First-principles data

crystal; space group; system; theory; remark; a_iso(²⁷Al) [MHz]; ²⁷Al anisotropic hyperfine constant b (A∥ = a + 2b) [MHz]
wurtzite AlN; P63mc; Os on Al's site, charge +2, spin 1/2, about Cs symmetry, nucleus: Al with 4 N at 1.87 to 1.95 Å, 3.25 Å from the atom with the most spin, mean of 2 alike; PBEsol on HSE06 geometries; the isotropic part lacks core polarization; 7.25; 2.20